Calculated properties

amorphous InZnO_x (In/Zn = 1/2), O atom (bonded to 2 In and 2 Zn at 1.99 to 2.19 Å), defect-free, melt-quenched sample 3 / r2SCAN with semicore states (remark: such values missed their lab check; a learned potential made the glass) / quadrupole coupling C_Q of ¹⁷O -2.82 MHz
amorphous InGaO_x (In/Ga = 1/2), O atom (bonded to 1 In and 2 Ga; 3.33 Å from the defect) at an O vacancy (charge 0; the missing O was bonded to 2 In and 1 Ga; nearest metals In at 1.8 Å, Ga at 1.8 Å, In at 2.5 Å, Ga at 3.6 Å and Ga at 3.6 Å) / HSE06 on r2SCAN geometries (remark: such values missed their lab check; a learned potential made the glass) / quadrupole coupling C_Q of ¹⁷O 5.31 MHz
amorphous indium gallium zinc oxide with an atomic ratio of In:Ga:Zn = 4:1:1, O atom (bonded to 3 In and 1 Zn; 2.83 Å from the defect) at interstitial H (charge -1; as a hydroxyl; nearest metals In at 2.5 Å, In at 2.5 Å, Zn at 2.5 Å, In at 2.8 Å and In at 3.0 Å) / LAK on r2SCAN geometries (remark: such values missed their lab check; a learned potential made the glass; metals trap two of the electrons, and in HSE06 such forms are almost never as stable as charge +1; includes a lasting rearrangement of the glass) / quadrupole coupling C_Q of ¹⁷O 3.23 MHz
amorphous InGaO_x (In/Ga = 1/5), O atom (bonded to 2 In and 2 Ga; 3.84 Å from the defect) at an O vacancy holding two H (charge +2; as one H on metal and a hydroxyl; the missing O was bonded to 3 Ga; nearest metals Ga at 1.9 Å, Ga at 1.9 Å, Ga at 3.1 Å, Ga at 3.8 Å and Ga at 3.9 Å) / HSE06 on r2SCAN geometries (remark: such values missed their lab check; a learned potential made the glass) / quadrupole coupling C_Q of ¹⁷O 2.79 MHz
amorphous indium gallium zinc oxide with an atomic ratio of In:Ga:Zn = 1:4:1, O atom (bonded to 1 In and 2 Ga; 3.22 Å from the defect) at an O vacancy (charge 0; the missing O was bonded to 3 In and 1 Ga; nearest metals Ga at 1.6 Å, In at 1.8 Å, In at 2.6 Å, In at 2.7 Å and Ga at 3.2 Å) / HSE06 on r2SCAN geometries (remark: such values missed their lab check; a learned potential made the glass) / quadrupole coupling C_Q of ¹⁷O 3.99 MHz
amorphous In-Ga-Zn oxide (In:Ga:Zn = 1:3:6), O atom (bonded to 1 In and 3 Zn; 2.93 Å from the defect) at interstitial H (charge +1; as a hydroxyl; nearest metals Ga at 2.4 Å, Ga at 2.5 Å, Zn at 2.8 Å, In at 3.4 Å and Zn at 3.5 Å) / HSE06 on r2SCAN geometries (remark: such values missed their lab check; a learned potential made the glass) / quadrupole coupling C_Q of ¹⁷O -1.92 MHz
amorphous GaZnO_x (Ga/Zn = 1/2), O atom (bonded to 1 Ga and 2 Zn; 3.07 Å from the defect) at interstitial H (charge -1; as H on metal; nearest metals Zn at 1.7 Å, Zn at 1.8 Å, Zn at 2.7 Å, Zn at 3.0 Å and Zn at 3.3 Å) / LAK on r2SCAN geometries (remark: such values missed their lab check; a learned potential made the glass; usually not the lowest form at this charge; includes a lasting rearrangement of the glass) / quadrupole coupling C_Q of ¹⁷O 4.34 MHz
amorphous InZnO_x (In/Zn = 1/5), O atom (bonded to 2 In and 1 Zn; 3.94 Å from the defect) at interstitial H (charge -1; as a hydroxyl; nearest metals Zn at 2.4 Å, Zn at 2.4 Å, In at 2.6 Å, Zn at 2.7 Å and In at 2.9 Å) / LAK on r2SCAN geometries (remark: such values missed their lab check; a learned potential made the glass; it may ionize in a larger cell; metals trap two of the electrons, and in HSE06 such forms are almost never as stable as charge +1) / quadrupole coupling C_Q of ¹⁷O 4.41 MHz
amorphous Ga-Zn oxide (Ga:Zn = 1:1), O atom (bonded to 1 Ga and 3 Zn; 3.53 Å from the defect) at interstitial H (charge -1; as a hydroxyl; nearest metals Zn at 2.4 Å, Ga at 2.4 Å, Zn at 2.4 Å, Zn at 2.6 Å and Ga at 3.2 Å) / r2SCAN (remark: such values missed their lab check; a learned potential made the glass; metals trap two of the electrons; includes a lasting rearrangement of the glass) / quadrupole coupling C_Q of ¹⁷O 2.64 MHz / field-gradient asymmetry η 0.13
amorphous indium gallium zinc oxide with an atomic ratio of In:Ga:Zn = 1:3:2, O atom (bonded to 1 In, 1 Ga and 2 Zn; 3.38 Å from the defect) at an O vacancy holding one H (charge -1; as H on metal; the missing O was bonded to 2 Ga and 1 Zn; nearest metals Ga at 1.6 Å, Zn at 1.7 Å, Ga at 1.9 Å, Ga at 2.9 Å and Zn at 3.4 Å) / HSE06 on r2SCAN geometries (remark: such values missed their lab check; a learned potential made the glass; it may ionize in a larger cell; metals trap two of the electrons, and in HSE06 such forms are almost never as stable as charge +1; the sign means little, as η is near 1) / quadrupole coupling C_Q of ¹⁷O -2.99 MHz
amorphous Ga2O3, O atom (bonded to 3 Ga at 1.85 to 2.00 Å) (the higher in coupling of 2 such), defect-free, quenched sample 5 / LAK on r2SCAN geometries (remark: such values missed their lab check; a learned potential made the glass) / quadrupole coupling C_Q of ¹⁷O 5.95 MHz
amorphous InGaO_x (In/Ga = 3/1), O atom (bonded to 3 In and 1 Ga at 1.92 to 2.23 Å), defect-free, melt-quenched sample 6 / r2SCAN with semicore states (remark: such values missed their lab check; a learned potential made the glass; the sign means little, as η is near 1) / quadrupole coupling C_Q of ¹⁷O 1.60 MHz